Calculated properties

r2SCAN+rVV10 predicts that arsenic at the silicon position (As_Si) (next to 4 Sn) in monoclinic ordered Sn0.5Ge0.1Si0.4 (Cm, monoclinic) (site fraction 1/12) has a calculated largest energy gap near the Fermi level of 0.274 eV and a calculated HOMO-LUMO gap of 0.000 eV. vdW-DF-cx gives tin at the indium position (Sn_In) in monoclinic ordered In0.4Al0.6Sb (Cm, monoclinic) (site fraction 1/6) a calculated largest energy gap near the Fermi level of 0.359 eV and a calculated HOMO-LUMO gap of 0.000 eV.